First-principles data

cubic MgS (100)/orthorhombic Bi2TeO6 (010) interface / r2SCAN+rVV10 / work of separation 1.53 J/m² / shortest distance across 2.00 Å / interface dipole -1.61 eV
hexagonal WC (10-11)/orthorhombic PtSi (101) interface / r2SCAN+rVV10 / work of separation 3.43 J/m² / shortest distance across 2.06 Å / contact potential -0.901 eV